First-principles data

1. gaseous SiH3(NEtMe), name: (ethylmethylamino)silane: ωB97X-D3(BJ) zero-point energy 3.723 eV
2. amorphous In-Ga-Zn-O (In:Ga:Zn = 1:3:6), O atom (bonded to 2 In and 2 Zn; 2.95 Å from the defect) at interstitial H (charge -1; as H on metal; nearest metals Zn at 1.7 Å, Zn at 1.7 Å, Ga at 2.6 Å, Zn at 2.7 Å and Ga at 3.0 Å): r²SCAN (remark: not checked against measurements; a learned potential made the glass; usually not the lowest form at this charge; without the cell's charged background, about 0.2 eV higher per unit of positive charge; with the core hole its sign may differ) initial-state O 1s binding-energy shift (relative to its element's mean in the defect-free film) -0.15 eV, initial-state O 1s binding-energy shift (relative to the same atom without the defect) 0.09 eV
3. an adlayer of CH3O on Si-terminated ZrSi2(021) (axes c < a < b), 0.92 nm² cell: rev-vdW-DF2 (remark: the surface itself rearranges) work function (9.8 per nm²) 2.70 eV, mean Bader charge per adsorbate (9.8 per nm²) -0.83 e, work function (10.9 per nm²) 2.56 eV, mean Bader charge per adsorbate (10.9 per nm²) -0.83 e
4. CH3NCH* → CH2NCH* + H* on the Si-terminated NiSi2(111) surface: harmonic transition-state theory on r2SCAN+rVV10//rev-vdW-DF2 (remark: the same calculation in rev-vdW-DF2 missed its lab check on barriers) log10 of the forward rate constant in s⁻¹ (200 °C) 2.0, log10 of the forward rate constant in s⁻¹ (300 °C) 3.8, log10 of the forward rate constant in s⁻¹ (400 °C) 5.1
5. gas-phase reaction Ti(OtBu)4 + NH3 → Ti(NH2)(OtBu)3 + tBuOH: PBE0-D3(BJ) (remark: not checked against measurements) reaction enthalpy at 298 K 74.5 kJ/mol, reaction entropy at 298 K and 1 bar 46 J/(mol K)
6. freestanding HfO2 membrane with (001) faces and 8 cation layers, derived from the polar oIII polymorph (Pca2_1), pristine surfaces, polar along [001], lateral lattice parameters relaxed, initial cell areas, faces identified by the initial polarization: r2SCAN+rVV10 (remark: not checked against measurements; the film left that phase as it relaxed, and what it became depends on the search) spacing between cation layers 7 and 8 (counted from the polarization's positive face) 2.614 Å
7. tetragonal strontium titanate (I4/mcm), titanium–oxygen divacancy, charge -1, spin 1/2, on the O site with 4 Sr and 2 Ti at a mean 2.49 Å, about C1 symmetry, nucleus: O with 2 Ti at 1.88 to 2.08 Å and 2 Sr at 2.74 to 2.75 Å, 2.32 Å from the atom with the most spin: r2SCAN on HSE06 geometries (remark: this charge is never the stable one; some of the distortion may be the host's own) quadrupole coupling eQVzz/h of ¹⁷O -3.41 MHz, net spin on the atom (in its Voronoi cell) 0.260 electrons
8. gaseous PH(iPr)⁻, singlet, anion of: hydrido(isopropyl)phosphorus: ωB97X-D3(BJ) Hirshfeld charge on the P atom -0.55 e, Hirshfeld charge on the lone H on the central P -0.08 e, Hirshfeld charge on the isopropyl ligand -0.37 e